Simulation summary

ωB97X-D3(BJ) run on gas-phase RhH2Cl···AlH3 adduct formed prior to ligand exchange to RhH3 and AlH2Cl, singlet finished: Al-Cl distance (bond that the reaction forms) = 4.45 Å, Al-Cl Mayer bond order (bond that the reaction forms) = 0.04